{"formula": "SnS-structured monolayer GeS", "case": "at -2% strain along the armchair axis with the other axis held, in a form with the polar displacement turned along the zigzag axis, on the polar form's lattice", "xc": "LDA", "remark": "not checked against measurements", "energy relative to the polar form [meV per 4-atom cell]": 39.83}
{"formula": "SnS-type monolayer SnS", "case": "at +2% strain along the zigzag axis with the other axis held, in a form with the polar displacement turned along the zigzag axis, on the polar form's lattice", "xc": "LDA", "remark": "not checked against measurements; the polar form has no barrier to reversal", "energy relative to the polar form [meV per 4-atom cell]": -3.62}
{"formula": "an SnS-type monolayer of SnTe", "case": "at -2% strain along the armchair axis with the other axis held, in a form with no polar shift, on the polar form's lattice", "xc": "LDA", "remark": "not checked against measurements; it has no polar well", "energy relative to the polar form [meV per 4-atom cell]": 0.00}
{"formula": "SnS-structured monolayer SnSe", "case": "paraelectric structure with the lattice parameters of the polar phase, at a biaxial strain of +1%", "xc": "PBEsol", "remark": "not checked against measurements", "energy relative to the polar form [meV per 4-atom cell]": 1.31}
{"formula": "SnS-structured monolayer GeSe", "case": "at +1% biaxial strain, in a form with the cell's two metals shifted opposite ways, on the polar form's lattice", "xc": "r2SCAN+rVV10", "remark": "not checked against measurements", "energy relative to the polar form [meV per 4-atom cell]": 220.29}